{"compound": "bare W(110) versus amorphous Si3N4 with 4.3 NH2 and 4.3 NH per nm²", "system": "initial uptake of tetrakis(dimethylamido)hafnium after the inhibitor hexamethyldisilazane (100 Pa; a full layer wherever it stays), precursor at 10 Pa", "method": "transition-state theory on optB88-vdW//r2SCAN+rVV10 (no better than guessing on published processes)", "remark": "r2SCAN+rVV10 missed its lab check on sticking probabilities; first steps on ideal surfaces, not a film's selectivity; one patch of a glass that a learned potential made; the slab has a lower form; this approach missed its lab check on selectivity", "base-10 logarithm of the uptake rate on W(110) relative to Si3N4 at 150 °C": -8.8, "base-10 logarithm of the uptake rate on W(110) relative to Si3N4 at 250 °C": -7.5, "base-10 logarithm of the uptake rate on W(110) relative to Si3N4 at 350 °C": -6.3}